compound & symmetry & system & method & remark & result \\
\hline
ordered Hf$_{0.5}$Zr$_{0.5}$O$_2$ & No. 7 & Sc$_{Hf}$-H$_{i}$, polar orthorhombic phase, Hf and Zr in alternate (001) planes, charge +1, spin 1/2, about C1 symmetry, nucleus: O with 2 Zr at 2.04 to 2.14 Å and 1 Hf at 2.15 Å, 2.77 Å from the atom with the most spin & DD-PBE0 on HSE06 geometries & - & ¹⁷O hyperfine coupling (A$_{xx}$ + A$_{yy}$ + A$_{zz}$)/3 -4.53 MHz; electron–nuclear dipolar coupling constant T for ¹⁷O (A∥ = A$_{iso}$ + 2T) -4.41 MHz; oxygen-17 quadrupole coupling constant (QCC) 2.15 MHz; local spin population from Voronoi analysis 0.023 electrons \\
α-aluminum(III) oxide & No. 167 & Ca$_{Al}$-Mg$_{Al}$, charge -1, spin 1/2, about C1 symmetry, nucleus: O with 3 Al at 1.85 to 1.97 Å and 1 Mg at 2.21 Å, 2.16 Å from the atom with the most spin & r²SCAN on HSE06 geometries & in a test radical the isotropic part was over 25% off the all-electron value & ¹⁷O hyperfine coupling (A$_{xx}$ + A$_{yy}$ + A$_{zz}$)/3 -80.0 MHz; electron–nuclear dipolar coupling constant T for ¹⁷O (A∥ = A$_{iso}$ + 2T) -67.7 MHz \\
ferroelectric orthorhombic hafnium(IV) oxide & - & F$_{O}$-La$_{Hf}$, charge +1, spin 1/2, on the O site with 3 Hf at a mean 2.10 Å, about C1 symmetry, nucleus: O with 3 Hf at 2.03 to 2.14 Å, 4.54 Å from the atom with the most spin & DD-PBE0 on HSE06 geometries & a lower, rearranged state exists; the electron may be partly the host's own & ¹⁷O hyperfine coupling (A$_{xx}$ + A$_{yy}$ + A$_{zz}$)/3 -2.69 MHz; electron–nuclear dipolar coupling constant T for ¹⁷O (A∥ = A$_{iso}$ + 2T) -3.60 MHz; oxygen-17 quadrupole coupling constant (QCC) 1.46 MHz; local spin population from Voronoi analysis 0.020 electrons \\
monoclinic ZrO2 & P21/c & Al on Zr's site next to N on O's site, charge +3, spin 1/2, on the O site with 3 Zr at a mean 2.09 Å, about C1 symmetry, nucleus: O with 1 Al at 1.84 Å and 3 Zr at 2.21 to 2.28 Å, 2.63 Å from the atom with the most spin & HSE06 & - & ¹⁷O hyperfine coupling (A$_{xx}$ + A$_{yy}$ + A$_{zz}$)/3 -2.74 MHz; electron–nuclear dipolar coupling constant T for ¹⁷O (A∥ = A$_{iso}$ + 2T) -2.20 MHz; local spin population from Voronoi analysis 0.011 electrons; l = 1 component of the spin population in the atom's PAW sphere 0.009 electrons \\
beta-gallium sesquioxide & - & Zn$_{Ga}$-Zn$_{Ga}$, charge -1, spin 1/2, on the Ga site with 4 O at a mean 1.84 Å and the Ga site with 4 O at a mean 1.84 Å, about Cs symmetry, nucleus: O with 1 Ga at 1.97 Å and 2 Zn at 1.99 Å, with the most spin & HSE06 & - & ¹⁷O hyperfine coupling (A$_{xx}$ + A$_{yy}$ + A$_{zz}$)/3 -62.6 MHz; electron–nuclear dipolar coupling constant T for ¹⁷O (A∥ = A$_{iso}$ + 2T) -127 MHz; oxygen-17 quadrupole coupling constant (QCC) -12.6 MHz; EFG asymmetry parameter η 0.28; local spin population from Voronoi analysis 0.835 electrons; N$_s$↑ − N$_s$↓ in the atom's PAW sphere 0.014 electrons \\
MgO & Fm-3m & Sc on Mg's site next to a vacancy of Mg, charge +1, spin 1, about C2v symmetry, nucleus: O with 5 Mg at 2.04 to 2.08 Å, 3.04 Å from the atom with the most spin, mean of 2 alike & PBEsol on HSE06 geometries & HSE06, which gave the structure, may spread the hole too far & ¹⁷O hyperfine coupling (A$_{xx}$ + A$_{yy}$ + A$_{zz}$)/3 -3.87 MHz; electron–nuclear dipolar coupling constant T for ¹⁷O (A∥ = A$_{iso}$ + 2T) -9.87 MHz; oxygen-17 quadrupole coupling constant (QCC) -1.57 MHz; local spin population from Voronoi analysis 0.154 electrons \\
hexagonal La2O3 & P-3m1 & Al on La's site next to Y on La's site, charge -1, spin 1/2, about Cs symmetry, nucleus: O with 1 Y at 2.20 Å and 3 La at 2.34 to 2.43 Å, 2.2 Å from the atom with the most spin, mean of 2 alike & PBEsol on HSE06 geometries & - & ¹⁷O hyperfine coupling (A$_{xx}$ + A$_{yy}$ + A$_{zz}$)/3 -0.94 MHz; electron–nuclear dipolar coupling constant T for ¹⁷O (A∥ = A$_{iso}$ + 2T) -3.42 MHz; oxygen-17 quadrupole coupling constant (QCC) 0.65 MHz; local spin population from Voronoi analysis 0.062 electrons \\
zircon (ZrSiO$_4$) & - & V$_{O}$-V$_{O}$, charge -1, spin 1/2, about C2 symmetry, nucleus: O with 1 Si at 1.62 Å and 2 Zr at 2.13 to 2.26 Å, 3.96 Å from the atom with the most spin, mean of 2 alike & HSE06 & this charge is never the stable one & ¹⁷O hyperfine coupling (A$_{xx}$ + A$_{yy}$ + A$_{zz}$)/3 -6.38 MHz; electron–nuclear dipolar coupling constant T for ¹⁷O (A∥ = A$_{iso}$ + 2T) -1.04 MHz; local spin population from Voronoi analysis 0.016 electrons; N$_s$↑ − N$_s$↓ in the atom's PAW sphere 0.001 electrons; l = 1 component of the spin population in the atom's PAW sphere 0.004 electrons \\
hafnon (hafnium(IV) silicate) & - & Si$_{Hf}$-Si$_{Hf}$, charge -1, spin 1/2, about C1 symmetry, nucleus: O with 2 Si at 1.68 to 1.79 Å and 1 Hf at 2.27 Å, 1.79 Å from the atom with the most spin & HSE06 & this charge is never the stable one & ¹⁷O hyperfine coupling (A$_{xx}$ + A$_{yy}$ + A$_{zz}$)/3 -33.5 MHz; electron–nuclear dipolar coupling constant T for ¹⁷O (A∥ = A$_{iso}$ + 2T) -8.64 MHz; oxygen-17 quadrupole coupling constant (QCC) 4.66 MHz; EFG asymmetry parameter η 0.72; local spin population from Voronoi analysis 0.050 electrons; N$_s$↑ − N$_s$↓ in the atom's PAW sphere 0.004 electrons \\